formula  system  theory  remark  E_seg,min (from a bulk Cu substitutional site, negative if bound) [eV]
Na at the Σ5 (310)[001] symmetric tilt grain boundary in fcc Cu  one solute atom per 0.81 nm²  r²SCAN  this method missed its lab check  -1.32